DFT results

fluorinated α-Al2O3(0001) with 10.2 F/nm², top Al atom (originally bonded to 3 F and 3 O) carrying 2 NMe3, in a rebuilt form of the surface, 1.37 nm² cell by r²SCAN+rVV10 (remark: a state may be metastable; the surface has many rebuilt forms, and lower ones may exist) → Bader charge on Al 2.57 e, net Bader charge of all ligands 0.16 e, Δz of the Al atom (positive outward) 2.64 Å, minimum Al-surface bond length 1.70 Å, number of surface bonds retained by the Al atom 1